Computed values

WYGe₃ (space group P6₃/mmc, #194); r2SCAN meta-GGA; average partial charge on yttrium by Bader partitioning 1.75 e; average partial charge on tungsten by Bader partitioning 0.34 e; average partial charge on germanium by Bader partitioning -0.70 e
Cr₅N₆ (space group P6₃/mcm, #193); r2SCAN meta-GGA; average partial charge on chromium by Bader partitioning 1.60 e; average partial charge on nitrogen by Bader partitioning -1.33 e
W₃NpRb₂O₁₂ (space group R3̄m, #166); r2SCAN+U; average partial charge on rubidium by Bader partitioning 0.92 e; average partial charge on neptunium by Bader partitioning 2.62 e; average partial charge on tungsten by Bader partitioning 3.26 e; average partial charge on oxygen by Bader partitioning -1.19 e
Sn6AsTe3Se2 (space group C2/m); r2SCAN+rVV10; average partial charge on tin by Bader partitioning 0.76 e; average partial charge on arsenic by Bader partitioning -0.85 e; average partial charge on tellurium by Bader partitioning -0.66 e; average partial charge on selenium by Bader partitioning -0.87 e
Y6CuSe5 (space group C2/m); r2SCAN meta-GGA; average partial charge on yttrium by Bader partitioning 1.70 e; average partial charge on copper by Bader partitioning -2.39 e; average partial charge on selenium by Bader partitioning -1.57 e
Rh₇Sc₄Sb₆ (space group Im3̄m, #229); r2SCAN meta-GGA; average partial charge on scandium by Bader partitioning 1.61 e; average partial charge on rhodium by Bader partitioning -0.80 e; average partial charge on antimony by Bader partitioning -0.14 e
ZnCo₃Fe₂ (space group Cmmm, #65); r2SCAN meta-GGA; average partial charge on iron by Bader partitioning 0.28 e; average partial charge on cobalt by Bader partitioning -0.21 e; average partial charge on zinc by Bader partitioning 0.07 e
BeHg₂Te₃ (space group Cmc2₁, #36); r2SCAN+rVV10; average partial charge on mercury by Bader partitioning 0.18 e; average partial charge on beryllium by Bader partitioning 1.55 e; average partial charge on tellurium by Bader partitioning -0.63 e
SnON (space group C2/m, #12); r2SCAN+rVV10; average partial charge on tin by Bader partitioning 1.36 e; average partial charge on oxygen by Bader partitioning -1.33 e; average partial charge on nitrogen by Bader partitioning -0.03 e
MgFe2Al10 (space group Cmcm); r2SCAN meta-GGA; average partial charge on magnesium by Bader partitioning 1.61 e; average partial charge on iron by Bader partitioning -3.84 e; average partial charge on aluminum by Bader partitioning 0.61 e
Mg2CuZn (space group Cmcm); r2SCAN meta-GGA; average partial charge on magnesium by Bader partitioning 1.50 e; average partial charge on copper by Bader partitioning -2.19 e; average partial charge on zinc by Bader partitioning -0.81 e
NaFeSe₂O₈ (space group C2/m, #12); r2SCAN+U; average partial charge on sodium by Bader partitioning 0.91 e; average partial charge on iron by Bader partitioning 2.04 e; average partial charge on selenium by Bader partitioning 3.00 e; average partial charge on oxygen by Bader partitioning -1.12 e
SnSr₅Ge₂ (space group I4/mcm, #140); r2SCAN meta-GGA; average partial charge on strontium by Bader partitioning 1.28 e; average partial charge on tin by Bader partitioning -2.58 e; average partial charge on germanium by Bader partitioning -1.92 e
half-Heusler niobium iron antimonide; r2SCAN meta-GGA; average partial charge on niobium by Bader partitioning 1.09 e; average partial charge on iron by Bader partitioning -0.69 e; average partial charge on antimony by Bader partitioning -0.40 e
C14H16CuF6N8O6S2 (space group P-1); r2SCAN+rVV10; average partial charge on copper by Bader partitioning 1.20 e; average partial charge on carbon by Bader partitioning 0.52 e; average partial charge on oxygen by Bader partitioning -1.40 e; average partial charge on nitrogen by Bader partitioning -0.82 e; average partial charge on hydrogen by Bader partitioning 0.22 e; average partial charge on sulfur by Bader partitioning 3.50 e
SnY₈As₃Te₄ (space group R3̄m, #166); r2SCAN+rVV10; average partial charge on yttrium by Bader partitioning 1.72 e; average partial charge on tin by Bader partitioning -2.02 e; average partial charge on arsenic by Bader partitioning -1.99 e; average partial charge on tellurium by Bader partitioning -1.45 e
C₁₈H₁₀Cl₂O₂ (space group P1̄, #2); r2SCAN+rVV10; average partial charge on carbon by Bader partitioning 0.11 e; average partial charge on hydrogen by Bader partitioning 0.08 e; average partial charge on oxygen by Bader partitioning -1.17 e; average partial charge on chlorine by Bader partitioning -0.24 e
SrPt4B (space group P6/mmm); r2SCAN meta-GGA; average partial charge on strontium by Bader partitioning 1.45 e; average partial charge on platinum by Bader partitioning -0.45 e; average partial charge on boron by Bader partitioning 0.34 e
Bi6UO12 (space group R-3); r2SCAN meta-GGA; average partial charge on bismuth by Bader partitioning 1.94 e; average partial charge on uranium by Bader partitioning 3.00 e; average partial charge on oxygen by Bader partitioning -1.22 e
Gd₂TeSe₂ (space group Immm, #71); r2SCAN+rVV10; average partial charge on gadolinium by Bader partitioning 1.83 e; average partial charge on tellurium by Bader partitioning -1.19 e; average partial charge on selenium by Bader partitioning -1.24 e
InLa₃Si (space group Fmm2, #42); r2SCAN meta-GGA; average partial charge on lanthanum by Bader partitioning 1.18 e; average partial charge on indium by Bader partitioning -1.61 e; average partial charge on silicon by Bader partitioning -1.92 e
C₆H₆CdINO₃ (space group P1̄, #2); r2SCAN+rVV10; average partial charge on nitrogen by Bader partitioning -1.35 e; average partial charge on hydrogen by Bader partitioning 0.28 e; average partial charge on cadmium by Bader partitioning 1.19 e; average partial charge on carbon by Bader partitioning 0.46 e; average partial charge on oxygen by Bader partitioning -1.24 e; average partial charge on iodine by Bader partitioning -0.51 e
Ga₃InCu₄Ca₂ (space group P4̄m2, #115); r2SCAN meta-GGA; average partial charge on calcium by Bader partitioning 1.42 e; average partial charge on copper by Bader partitioning -0.53 e; average partial charge on indium by Bader partitioning -0.02 e; average partial charge on gallium by Bader partitioning -0.24 e
Mn₂GdO₅ (space group Pbam, #55); r2SCAN+U; average partial charge on gadolinium by Bader partitioning 2.21 e; average partial charge on manganese by Bader partitioning 1.91 e; average partial charge on oxygen by Bader partitioning -1.20 e